First-principles data

compound & symmetry & system & method & remark & result \\
\hline
(11$\bar{2}$0) Eu$_2$H$_3$Br surface & P$\bar{3}$m1 & 5.9 Å thick & r²SCAN & doubtful: it includes the strain energy of another functional's geometry & surface energy 0.63 J/m2 \\
Ca$_2$MgZn$_3$ & R$\bar{3}$m & neutral point defect Ca$_\text{i}$, 24 atoms per supercell & PBEsol & - & density of states within about 0.4 eV of the Fermi level 0.528 states/eV per atom \\
BiSbAs$_2$ & Pm & - & r2SCAN+SOC & - & density of states within about 0.4 eV of the Fermi level 0.146 states/eV per atom \\
NaHgSe & C2/m & - & LDA & - & hole mass (harmonic mean over directions) 0.569 m_e \\